Simulation summary

When Au$_{8}$Pd$_{3}$ (C2/m) is calculated with PBEsol (remark: without LO-TO splitting), the highest zone-center phonon frequency is 174 cm-1. When Cu$_{2}$S$_{5}$Sb$_{2}$ (C2/m) is calculated with rVV10 (remark: without LO-TO splitting), the highest zone-center phonon frequency is 306 cm-1. When Co$_{3}$Mn$_{2}$Si (Cmmm) is calculated with PBEsol (remark: without LO-TO splitting), the highest zone-center phonon frequency is 362 cm-1. When C$_{2}$N$_{2}$TaZr$_{3}$ (R-3m) is calculated with PBEsol (remark: without LO-TO splitting), the highest zone-center phonon frequency is 657 cm-1.